Simulation summary

Calculations on the reaction Rh(cod)(Cp)* + O* → Rh(cyclo[CH2CH2CHCHCH2CHCHCH])(Cp)* + OH* on Rh(211) (cod: 1,5-cyclooctadiene) with r²SCAN+rVV10//rev-vdW-DF2 (remark: the same calculation in rev-vdW-DF2 missed its lab check; the slab's lower magnetic state isn't used) yield an E_act vs. separately adsorbed reactants of 1.27 eV.
Calculations on MoF* + H* → Mo* + HF* on Mo(321) with r²SCAN+rVV10//rev-vdW-DF2 (remark: the same calculation in rev-vdW-DF2 missed its lab check) yield an E_act vs. separately adsorbed reactants of 2.37 eV.
Calculations on the reaction Ru(Cp)* + H* → Ru* + CpH* on Ru(10-11) with r²SCAN+rVV10//rev-vdW-DF2 (remark: the same calculation in rev-vdW-DF2 missed its lab check; the path may rise further; only an estimate, as no saddle converged) yield an E_act vs. separately adsorbed reactants of 2.42 eV.
With RPBE//rev-vdW-DF2, we obtain for Ti(NH)F3* + H* → Ti(NH)F2* + HF* on TiN(100) (N/Ti termination) (remark: freeing the products takes more than this barrier; only an estimate, as no saddle converged; a reactant or product has no intact minimum) an E_act vs. separately adsorbed reactants of 1.57 eV.
Calculations on the reaction MoO2Cl2* + H* → MoO2Cl* + HCl* on Si-terminated tetragonal MoSi2(112) with RPBE//rev-vdW-DF2 (remark: a lower path, on which other bonds change too, may exist; only an estimate, as no saddle converged) yield an E_act vs. separately adsorbed reactants of 2.31 eV.
Calculations on Ti(CH3)Br3* + H* → TiBr3* + CH4* over the Al-terminated γ-TiAl (110) surface with r²SCAN+rVV10//rev-vdW-DF2 (remark: the same calculation in rev-vdW-DF2 missed its lab check; a much lower path may exist; the slab's lower magnetic state isn't used) yield an E_act vs. separately adsorbed reactants of 1.56 eV.
Calculations on the reaction Ru(acac)* + H* → Ru* + Hacac* on Ru/Si-terminated CsCl-type RuSi(110) (Hacac: acetylacetone (enol), acac: acetylacetonate) with optB88-vdW//rev-vdW-DF2 (remark: the same calculation in rev-vdW-DF2 missed its lab check; only an estimate, as no saddle converged) yield an E_act vs. separately adsorbed reactants of 1.61 eV.
With optB88-vdW//rev-vdW-DF2, we obtain for the reaction Zn(C2H5)2* + IrCl(CO)3* → Zn(C2H5)2Cl* + Ir(CO)3* on Ir(111) (remark: the same calculation in rev-vdW-DF2 missed its lab check; a reactant or product has no intact minimum; further bonds break past the saddle; the top lies below the separated reactants or products) an E_act vs. separately adsorbed reactants of -0.03 eV.
Calculations on the reaction H2* + F* → HF* + H* on Si-terminated MnP-type RhSi(011) (axes b < a < c) with r²SCAN+rVV10//rev-vdW-DF2 (remark: the same calculation in rev-vdW-DF2 missed its lab check; a lower path, on which other bonds change too, may exist) yield an E_act vs. separately adsorbed reactants of 1.56 eV.
With rev-vdW-DF2, we obtain for Ta(CH3)3Cl* + AlH(CH3)2Cl* → Ta(CH3)4Cl* + AlH(CH3)Cl* on Al3Ta(110) (Al termination) (remark: this method missed its lab check; close to its periodic image, so may depend on the cell's size) an E_act vs. separately adsorbed reactants of 1.95 eV.
Calculations on the reaction CuCl* + SiH3* → Cu* + SiH3Cl* on Cu(111) with RPBE//rev-vdW-DF2 (remark: the saddle is only one stage's, and another may be higher; DFT didn't follow the whole path) yield an E_act vs. separately adsorbed reactants of 0.55 eV.
With r²SCAN+rVV10//rev-vdW-DF2, we obtain for the reaction Mo((CH3)3CNH)(NH)* + H* → Mo(NH)* + (CH3)3CNH2* on Mo/N-terminated β-Mo2N(001) (remark: the same calculation in rev-vdW-DF2 missed its lab check; only an estimate, as no saddle converged) an E_act vs. separately adsorbed reactants of 2.34 eV.